At the r2SCAN + harmonic transition-state theory level, O interstitial migration in Nb (columbium) [Im-3m, #229] (H2O/H2 atmosphere at 1 bar per gas, treated as a dilute solid solution with no compound precipitation) (remark: this method missed its lab check on diffusivities; beyond the dilute limit, so only a formal value) shows a log10 of the permeability in atoms/(m s) (100 °C) of 32.6, a log10 of the permeability in atoms/(m s) (400 °C) of 27.1 and a log10 of the permeability in atoms/(m s) (800 °C) of 24.8.
According to r2SCAN + harmonic transition-state theory, N migration by the interstitial mechanism in RuAl [Pm-3m] (under 1 bar each of NH3 and H2, as if the solution stayed dilute and no compound formed) (remark: not checked against measurements) has a log10 of the permeability in atoms/(m s) (100 °C) of -18.6, a log10 of the permeability in atoms/(m s) (400 °C) of 0.3 and a log10 of the permeability in atoms/(m s) (800 °C) of 9.3.
At the r2SCAN + harmonic transition-state theory level, H migration by the interstitial mechanism in NiAl [Pm-3m] (no tunneling, under 1 bar of H2, as if the solution stayed dilute and no compound formed) (remark: not checked against measurements) shows a log10 of the permeability in atoms/(m s) (100 °C) of 1.6, a log10 of the permeability in atoms/(m s) (400 °C) of 9.6 and a log10 of the permeability in atoms/(m s) (800 °C) of 13.3.
At the RPBE + harmonic transition-state theory on rescaled r2SCAN geometries and vibrations level, S interstitial migration in Cu (copper) [Fm-3m, #225] (exposed to S2 at 1 bar, extrapolated from infinite dilution, ignoring compound formation) (remark: not checked against measurements; the small cell strains the saddle, raising its energy) shows a log10 of the permeability in atoms/(m s) (100 °C) of -17.0, a log10 of the permeability in atoms/(m s) (400 °C) of -1.4 and a log10 of the permeability in atoms/(m s) (800 °C) of 5.9.
At the PBEsol + harmonic transition-state theory on rescaled r2SCAN geometries and vibrations level, S interstitial migration in RuSi (ruthenium monosilicide) [Pm-3m, #221] (exposed to S2 at 1 bar, extrapolated from infinite dilution, ignoring compound formation) (remark: not checked against measurements; the small cell strains the interstitial, raising its energy; the small cell strains the saddle, raising its energy) shows a log10 of the permeability in atoms/(m s) (100 °C) of -71.5, a log10 of the permeability in atoms/(m s) (400 °C) of -31.9 and a log10 of the permeability in atoms/(m s) (800 °C) of -13.4.
At the PBEsol + harmonic transition-state theory on rescaled r2SCAN geometries and vibrations level, I interstitial migration in W (wolfram) [Im-3m, #229] (exposed to I2 at 1 bar, extrapolated from infinite dilution, ignoring compound formation) (remark: not checked against measurements; the small cell strains the interstitial, raising its energy; the small cell strains the saddle, raising its energy) shows a log10 of the permeability in atoms/(m s) (100 °C) of -174.9, a log10 of the permeability in atoms/(m s) (400 °C) of -89.4 and a log10 of the permeability in atoms/(m s) (800 °C) of -49.7.
According to RPBE + harmonic transition-state theory on rescaled r2SCAN geometries and vibrations, O migration by the interstitial mechanism in Ni2Si [Pnma] (in the fastest direction, along [010], under 1 bar each of H2O and H2, as if the solution stayed dilute and no compound formed) (remark: not checked against measurements) has a log10 of the permeability in atoms/(m s) (100 °C) of -26.7, a log10 of the permeability in atoms/(m s) (400 °C) of -5.9 and a log10 of the permeability in atoms/(m s) (800 °C) of 3.9.
According to RPBE + harmonic transition-state theory, C interstitial migration in Co (cobalt metal) [Fm-3m, #225] (ferromagnetic state, at 1 bar CH4 and 1 bar H2, dilute-solution approximation, ignoring compound formation) (remark: this method missed its lab check on diffusivities) has a log10 of the permeability in atoms/(m s) (100 °C) of -16.9 and a log10 of the permeability in atoms/(m s) (400 °C) of 3.4.
According to r2SCAN+rVV10 + harmonic transition-state theory on rescaled r2SCAN geometries and vibrations, N interstitial migration in TiSi2 (titanium disilicide) [Fddd, #70] (along the fastest axis [010], indexed with a shortest and c longest, N2 gas at 1 bar, dilute limit assumed, formation of compound phases excluded) (remark: not checked against measurements) has a log10 of the permeability in atoms/(m s) (100 °C) of -1.9, a log10 of the permeability in atoms/(m s) (400 °C) of 6.9 and a log10 of the permeability in atoms/(m s) (800 °C) of 11.1.
At the RPBE + harmonic transition-state theory on rescaled r2SCAN geometries and vibrations level, F interstitial migration in Rh (elemental rhodium) [Fm-3m, #225] (HF/H2 atmosphere at 1 bar per gas, treated as a dilute solid solution with no compound precipitation) (remark: not checked against measurements) shows a log10 of the permeability in atoms/(m s) (100 °C) of -67.2, a log10 of the permeability in atoms/(m s) (400 °C) of -29.5 and a log10 of the permeability in atoms/(m s) (800 °C) of -12.0.
At the PBEsol + harmonic transition-state theory on rescaled r2SCAN geometries and vibrations level, F interstitial migration in AlMo3 [Pm-3n, #223] (exposed to F2 at 1 bar, extrapolated from infinite dilution, ignoring compound formation) (remark: not checked against measurements) shows a log10 of the permeability in atoms/(m s) (100 °C) of -3.7, a log10 of the permeability in atoms/(m s) (400 °C) of 5.9 and a log10 of the permeability in atoms/(m s) (800 °C) of 10.5.
At the r2SCAN+rVV10 + harmonic transition-state theory on rescaled r2SCAN geometries and vibrations level, O migration by the interstitial mechanism in Ta2N [P-31m] (in the fastest direction, within the (001) plane, under 1 bar each of H2O and H2, as if the solution stayed dilute and no compound formed) (remark: not checked against measurements) shows a log10 of the permeability in atoms/(m s) (100 °C) of -2.8, a log10 of the permeability in atoms/(m s) (400 °C) of 7.3 and a log10 of the permeability in atoms/(m s) (800 °C) of 12.1.